Calculated properties

At the r2SCAN+U level, trititanium pentaoxide (Ti₃O₅) [Cc, #9] shows a net magnetic moment μ of 0.0 μ_B/atom.
At the DFT (r2SCAN) level, the (011) face of KCaAu₁₀ intermetallic [Pmmm, #47] shows a γ_surf of 0.8 J/m².
According to r2SCAN+rVV10, the (11-20) face of Ag₂Mg₇Cd₄I₁₈Br₆ [P312, #149] has a γ_surf of 0.3 J/m².
According to DFT (r2SCAN), SrWO₂N [Pmma, #51] has an average volume per atom of 13 Å3/atom.
According to DFT (r2SCAN), Ta₂BBi [Cmcm, #63] has a computed band gap Eg of 0.0 eV.
At the r2SCAN, from the optical spectrum level, LiSrS [P4/nmm] shows a free-carrier plasma energy of 2.53 eV.
According to DFT (PBEsol), PaAsSe [P4/nmm, #129] (remark: the magnetic order is undecided) has a maximum magnetic moment on an individual atom of 0.33 Bohr magnetons, a saturation magnetization of 0.00 T, a magnitude of the spin polarization at the Fermi level of 0.00 % and an energy by which FM order is favored over the best competing order of -2 meV per magnetic atom.
According to Boltzmann equation in PET-MAD, on a structure that the potential relaxed and DFT didn't, yttrium selenide fluoride (YSeF) [P4/nmm, #129] (temperature: 300) has a fractional contribution of the wave-like channel to κph at T = 300 K from the BTE using a machine-learning potential (MLP) of 6.73 %, a fractional four-phonon scattering rate Γ4/Γ_tot of heat-carrying phonons at 300 K from the Boltzmann transport equation (BTE) using an ML interatomic potential of 6.9 %, a phonon MFP at 50% of cumulative κL at 300 K from the Boltzmann transport equation with an MLIP of 7.6 nm, a MLIP lattice thermal conductivity in the a direction at 300 K from the phonon BTE of 4.36 W/m-K, a bb component of the lattice thermal conductivity tensor at 300 K (BTE with MLIP force constants) of 4.36 W/m-K and a κph ∥ c (300 K, BTE, ML potential) of 2.59 W/m-K.